Calculated properties

Within r2SCAN on r2SCAN+rVV10 geometries, a surface W atom (bonded to H and 10 W, and to Si of the adsorbate; 0.1 Å above the adsorbate-free surface's top heavy atom; one of 6 alike) beside intact adsorbed trisilylamine on bare W(110) (coverage 0.88 per nm²) (remark: partly dissociated, with a bond stretched by over 18%; at best metastable, as a reacted form is lower) is found to have a Bader atomic charge q(W) in the electronic ground state of 0.17 e, a final-state Bader charge of W, including the core-hole charge of -0.47 e and a difference between the highest and lowest initial-state W 4f7/2 shifts of like atoms of 0.22 eV.